Calculated properties

When TiCoPtAl (F-43m) (+1.2% uniaxial strain along [001]) is calculated with EAM (force field), the energy relative to the unstrained cell is -0.508 meV/atom and the uniaxial stress, positive in tension is -0.928 GPa.

When WMo2S2Se4 (Cm) (-2.4% biaxial strain in the (001) plane) is calculated with r2SCAN+D3(BJ), the energy relative to the unstrained cell is 10.02 meV/atom and the mean in-plane stress, positive in tension is -3.519 GPa.